monoclinic I4 Li1 Pa1 (space group C2/m) | r2SCAN+rVV10 | average volume per atom 37.3 A^3/atom
YScAu2Sn2 (space group Pm) | r2SCAN | average volume per atom 23.8 A^3/atom